First-principles data

AgNb2S4Sn in P-3m1, No. 164 | r2SCAN | absolute value of eQV_zz/h at the niobium nucleus: 36.4 MHz | highest ν_NQR(Nb): 6.07 MHz
Hf2MgN6Nb3 in C2/m, No. 12 | r2SCAN | absolute value of eQV_zz/h at the hafnium nucleus: 231 MHz | highest ν_NQR(Hf): 45.4 MHz